Pb₂Sc₂STe₄ [R3m, No. 160] was studied in r2SCAN+rVV10, where its E_f equals -0.96 eV atom⁻¹.